Calculated properties

Sc6Fe3Zn3B2C [C2/m] | r²SCAN (remark: doubtful: the cell and its end members may not have kept one structure) | alloy formation enthalpy from the P4/mmm parent compounds Sc₂FeZnC and Sc₂FeZnB: -5.057 meV per atom